[HSE06] aluminum nitride, (Sc_Al + Ca_Al) complex, charge +1, spin 1, about Cs symmetry, nucleus: N with 4 Al at 1.85 to 1.90 Å, 2.8 Å from the atom with the most spin, mean of 2 alike: smallest-magnitude principal value of the ¹⁴N hyperfine tensor = 0.02 MHz, nitrogen-14 hyperfine interaction tensor eigenvalue with the middle absolute value = 0.05 MHz, principal ¹⁴N hyperfine coupling constant of largest magnitude = 4.97 MHz, part of the ¹⁴N hyperfine constant a_iso due to core-electron spin polarization = -1.57 MHz
[r²SCAN ΔSCF on r²SCAN+rVV10 geometries] adsorbate-free Co (0001) facet, surface Co atom (bonded to 9 Co, and to W of the adsorbate; 0.1 Å below the adsorbate-free surface's top heavy atom) beside the adsorbed product of the step WF6 → WF5* + F*, adsorbed at a surface density of 1.19 × 10¹⁴ per cm² (remark: its lab check passed, but had no case like this; its calibration, in a metal, may not carry over; the product may have lower forms; about the mean of a spin-split line): Co 2p3/2 binding energy (referenced to the Fermi level, calibrated to one measured line) = 778.63 eV
[r²SCAN] TiSi2 [Cmcm], Hf migration by the vacancy mechanism, on Ti's site, paired with a vacancy of Ti, axes a < c < b: Bader atomic charge of hafnium in the transition-state configuration = 1.39 e, μ(Hf) at the transition state = 0 μ_B, relaxation volume at the saddle point = 10.6 Å³, minimum Hf-Si distance at the transition state = 2.41 angstrom, minimum Hf-Ti distance at the transition state = 3.09 angstrom
[r²SCAN+rVV10] Pca2₁ Hf₀.₅Zr₀.₅O₂ with 3.12% Sr on cation sites, compensated by vacancies on 1.56% of O sites, (111) film with εxx = εyy = +2% in the film plane, one Zr₁₆Hf₁₅SrO₆₃ SQS supercell, all polar units switched together via the tetragonal phase (remark: not checked against measurements; the tetragonal structure is no minimum here, so the path may pass by others): switching barrier Eb = 34.4 meV per formula unit, energy of the switched state referenced to the as-built state, dopants staying on the same sites = 16.8 meV per formula unit, ½ΔP on switching, c-axis component = 41.9 μC/cm², spontaneous polarization along the film normal = 23.8 μC/cm²
[transition-state theory on rev-vdW-DF2//r²SCAN+rVV10] SiO₂ (amorphous, OH surface density 4.1/nm²), etch step (*O)2SiF2 + HF(g) + iPrOH(g) → (*O)SiF3 + *OH + CH3(CH(CH3)(OH))(g) (HF breaking the Si-O back bond, with iPrOH as the proton's relay; once the site has reacted with 1 HF), 1.45 nm² slab cell, reaction at the Si with starting bonds of 1.57 and 1.58 Å to F and 1.60 and 1.61 Å to O, of which the 1.61 Å one is cleaved (remark: r2SCAN+rVV10 missed its lab check on barriers; one patch of a glass that a learned potential made; one site of one small amorphous model; the products lie above the transition state; the surface is metastable, as it has a lower form): log10 of the forward rate constant (s⁻¹) at 25 °C, starting from the adsorbed reactant = 2.4, log10 of the forward rate constant (s⁻¹) at 250 °C, starting from the adsorbed reactant = 6.9, log10 of the forward rate constant (s⁻¹) at 600 °C, starting from the adsorbed reactant = 9.3
[LAK on r²SCAN geometries] amorphous Ga-Zn-O with Ga:Zn = 5:1, O atom (bonded to 2 Ga and 1 Zn; 1.44 Å from the defect) at interstitial H (charge -1; as a hydroxyl; nearest metals Ga at 2.3 Å, Ga at 2.4 Å, Ga at 2.6 Å, Ga at 2.7 Å and Zn at 3.1 Å) (remark: such values missed their lab check; a learned potential made the glass; metals trap two of the electrons): ¹⁷O quadrupole coupling C_Q (eQV_zz/h) = -5.89 MHz
[RPBE + harmonic transition-state theory on rescaled r²SCAN geometries and vibrations] Ta₅N₆ [#193], Oᵢ diffusion, fastest direction: [001], at 1 bar H₂O and 1 bar H₂, dilute limit, compound formation neglected (remark: not checked against measurements; the real crystal is probably full of vacancies, unlike this ideal one; a lower path may have been missed): log10 permeability in atoms/(m·s) at 100 °C = -47.7, log10 permeability in atoms/(m·s) at 400 °C = -17.4, log10 permeability in atoms/(m·s) at 800 °C = -3.1
[PBEsol] bare (0001)-oriented Ru, band of the rock of CH3 bonded to N (mixed with the antisymmetric N-C stretch of CH3 bonded to N; the 3rd highest in wavenumber of 3 such; 2 modes per cell) at the reacting site before the step NMe2* + H* → HNMe2 (earlier: HNMe2 dissociates at a bond to H), cell area 1.0 nm² (remark: not checked against measurements): per-cell infrared absorption intensity for light polarized normal to the surface = 0.0 km/mol
[r²SCAN+rVV10] (2×1)-reconstructed Si(100) surface with each dimer atom capped by a single H, band of the bend of CH bonded to two C (mixed with the C-C stretch of CH bonded to two C; the 2nd highest in wavenumber of 9 such; one mode per cell) at the reacting site after the step Si-H* + SiPh(OMe)3 → Si-SiPh(OMe)2* + MeOH, cell area 1.2 nm² (remark: the product may have lower forms): share of the assigned vibration in the band = 62 %
[r²SCAN] germanium telluride [#160], polar rhombohedral structure, in biaxial tension in (0001), equal strains in the plane, free along its normal (remark: past the first instability in r2SCAN): Ge-Te bond length (most elongated bond) under a biaxial strain of 15% = 3.139 angstrom, Ge-Te bond length (most elongated bond) under a biaxial strain of 16% = 3.159 angstrom
[r²SCAN] Cl substituting for Si at the coincidence interface of tetragonal MoSi2(110) with TiN(001), substituting for Si 1.3 Å from the interface plane, one solute atom per 1.06 nm², matched at 6:12 surface cells, rotated by 1.7°, TiN strained by 2.7% and -3.8% (remark: not checked against measurements; an idealized interface, with no sites tried inside the TiN): segregation energy relative to a substitutional site in bulk MoSi₂ (negative = favorable segregation) = -2.34 eV
[r²SCAN on r²SCAN+rVV10 geometries] monoclinic HfO₂(-111) hydroxylated to 2.3 bridged and 2.3 terminal OH groups/nm², C atom (in C8H10O2Ru; bonded to O and Ru; one of 2 alike) of the adsorbed product of the step Ru(dmbd)(CO)3 → Ru(dmbd)(CO)2* + CO (dmbd = 2,3-dimethylbutadiene), adsorbed at a surface density of 0.76 × 10¹⁴ per cm² (remark: the product may have lower forms): Bader atomic charge q(C) in the electronic ground state = 0.94 e, atoms-in-molecules (AIM) charge on C with the core vacancy present and its charge counted = 0.38 e, adsorbate Bader electron gain in the core-hole state (overstates charge transfer) = 0.14, CLS_max − CLS_min for C 1s over like atoms (initial state) = 0.20 eV